First-principles data

* γ-MoC in P-6m2, +0.5% uniaxial strain along [0001]: DFT-PBE electronic density of states near the Fermi level (within about 0.2 eV) 0.217 states/eV per atom, average Fermi velocity 5.444 10⁵ m/s, elastic strain energy 0.595 meV/atom, stress along the uniaxial loading direction (positive for tension) 3.951 GPa
* GeTe2 in P42/mnm: WC electronic density of states near the Fermi level (within about 0.2 eV) 0.823 states/eV per atom
* MoHfN2 in P-3m1, #164, -1% biaxial strain in the (10-10) plane: PW91 electronic density of states near the Fermi level (within about 0.2 eV) 0.291 states/eV per atom
* zinc blende FeN in F-43m, #216, +1% biaxial strain in the (001) plane: DFT-PBE electronic density of states near the Fermi level (within about 0.2 eV) 0.661 states/eV per atom, average Fermi velocity 3.608 10⁵ m/s, elastic strain energy 1.415 meV/atom, mean in-plane stress σ∥ (positive = tensile) 2.488 GPa
* BAs in Fm-3m, #225: DFT-r2SCAN electronic density of states near the Fermi level (within about 0.2 eV) 0.369 states/eV per atom, average Fermi velocity 12.90 10⁵ m/s, relative energy vs. the sphalerite-type polymorph 1032 meV/atom
* body-centered cubic Ti: AM05+SOC electronic density of states near the Fermi level (within about 0.2 eV) 2.172 states/eV per atom, average Fermi velocity 3.101 10⁵ m/s
* Zr6CN3 in R3, #146, +1.5% uniaxial strain along [0001]: DFT-r2SCAN electronic density of states near the Fermi level (within about 0.2 eV) 0.601 states/eV per atom, elastic strain energy 3.083 meV/atom, stress along the uniaxial loading direction (positive for tension) 4.596 GPa
* Mo2CuCo in P4/mmm, #123: LAK electronic density of states near the Fermi level (within about 0.2 eV) 0.894 states/eV per atom, average Fermi velocity 3.743 10⁵ m/s
* Si4C in C2/m, #12, at 9 GPa: DFT-PBE electronic density of states near the Fermi level (within about 0.2 eV) 0.086 states/eV per atom
* B2 GaCo, +1.6% uniaxial strain along [111], other dimensions held: revPBE+SOC electronic density of states near the Fermi level (within about 0.2 eV) 0.619 states/eV per atom, average Fermi velocity 2.486 10⁵ m/s
* NiSi2 in Fm-3m, -1.2% uniaxial strain along [001]: DFT-PBE electronic density of states near the Fermi level (within about 0.2 eV) 0.302 states/eV per atom, average Fermi velocity 6.841 10⁵ m/s, elastic strain energy 0.505 meV/atom, stress along the uniaxial loading direction (positive for tension) -0.999 GPa
* Hf2Zr2CN3 in P-6m2, on the lattice of Hf2Mo2CN3: DFT-PBEsol electronic density of states near the Fermi level (within about 0.2 eV) 0.342 states/eV per atom
* RhTe2 in Pnnm, #58: WC electronic density of states near the Fermi level (within about 0.2 eV) 0.734 states/eV per atom
* NiPtGeSi in Pmc2_1, #26: DFT-PBE electronic density of states near the Fermi level (within about 0.2 eV) 0.254 states/eV per atom
* GaCuSe2 in Pmn2_1, #31, -1% biaxial strain in the (100) plane: DFT (LDA) electronic density of states near the Fermi level (within about 0.2 eV) 0.047 states/eV per atom, elastic strain energy 1.672 meV/atom, mean in-plane stress σ∥ (positive = tensile) -1.246 GPa
* Sn2Cu3Ni3 in R3m, #160, at 6 GPa: DFT-r2SCAN electronic density of states near the Fermi level (within about 0.2 eV) 0.416 states/eV per atom
* rock salt YAs in Fm-3m, #225: DFT-PBE electronic density of states near the Fermi level (within about 0.2 eV) 0.111 states/eV per atom, free-carrier plasma energy averaged over all directions 2.288 eV, ρ0λ averaged over transport directions 65.00 10⁻¹⁶ Ω m²
* ZnAgPt2 in Pmmm, #47: DFT (LDA) electronic density of states near the Fermi level (within about 0.2 eV) 0.344 states/eV per atom, average Fermi velocity 7.971 10⁵ m/s
* In2Zr4CN in P-3m1, #164: DFT-r2SCAN electronic density of states near the Fermi level (within about 0.2 eV) 0.339 states/eV per atom
* Ag3Al in Pm-3m, #221: DFT-PBEsol electronic density of states near the Fermi level (within about 0.2 eV) 0.303 states/eV per atom, average Fermi velocity 11.79 10⁵ m/s
* SnAgAu2 in P-6m2, #187: DFT-PBEsol electronic density of states near the Fermi level (within about 0.2 eV) 0.499 states/eV per atom, average Fermi velocity 8.029 10⁵ m/s
* NiAs-type TiAs in P63/mmc, +1.6% biaxial strain in the (0001) plane: DFT-r2SCAN electronic density of states near the Fermi level (within about 0.2 eV) 0.740 states/eV per atom, average Fermi velocity 3.093 10⁵ m/s, elastic strain energy 4.292 meV/atom, mean in-plane stress σ∥ (positive = tensile) 2.416 GPa
* TaNbSi2 in Immm, #71: DFT-PBEsol electronic density of states near the Fermi level (within about 0.2 eV) 0.468 states/eV per atom, average Fermi velocity 7.523 10⁵ m/s
* LiGaTe2 in R3m: DFT-PBEsol (remark: doubtful) electronic density of states near the Fermi level (within about 0.2 eV) 0.053 states/eV per atom
* MoZr3C4 in C2/m, #12: DFT-PBEsol electronic density of states near the Fermi level (within about 0.2 eV) 0.351 states/eV per atom
* AlCu2Pt in P2/m, #10: WC electronic density of states near the Fermi level (within about 0.2 eV) 0.347 states/eV per atom, average Fermi velocity 6.431 10⁵ m/s
* TiNbO4 in I-4m2: DFT (LDA) electronic density of states near the Fermi level (within about 0.2 eV) 0.677 states/eV per atom, spin polarisation near the Fermi level 50.70 %, highest spin magnetic moment among all atomic sites 0.395 Bohr magnetons
* FeNi in R-3m, #166: DFT (LDA) electronic density of states near the Fermi level (within about 0.2 eV) 0.972 states/eV per atom, average Fermi velocity 3.379 10⁵ m/s, spin polarisation near the Fermi level -36.34 %, highest spin magnetic moment among all atomic sites 2.308 Bohr magnetons [lab value: Fe0.5Ni0.5 (alloy, Fm-3m): ordered moment = 2.54 μB (single crystal, for Fe, 300 K, disordered, neutron scattering)]
* AlTi in P-6m2, #187, +0.8% biaxial strain in the (11-20) plane: DFT-r2SCAN electronic density of states near the Fermi level (within about 0.2 eV) 1.134 states/eV per atom, average Fermi velocity 3.181 10⁵ m/s, elastic strain energy 0.832 meV/atom, mean in-plane stress σ∥ (positive = tensile) 1.231 GPa
* Mo6GaAs in Pm-3: DFT-PBE electronic density of states near the Fermi level (within about 0.2 eV) 0.469 states/eV per atom
* Hf2N in P4_2/mnm, #136: DFT (LDA) electronic density of states near the Fermi level (within about 0.2 eV) 0.433 states/eV per atom
* α-Fe, -2.4% uniaxial strain along [001]: LAK electronic density of states near the Fermi level (within about 0.2 eV) 0.589 states/eV per atom, average Fermi velocity 5.109 10⁵ m/s, spin polarisation near the Fermi level -64.51 %, highest spin magnetic moment among all atomic sites 2.645 Bohr magnetons [lab value: unstrained Fe (bcc, Im-3m): ordered moment = 2.2 μB (for Fe, 0 K, neutron diffraction)]